Crystal & Space group & System & Functional & Theoretical band gap [eV] \\
\hline
WMo2Se2Te4 & P-6m2 & -4.5% biaxial strain in the (0001) plane & HSE06 & 0.76 \\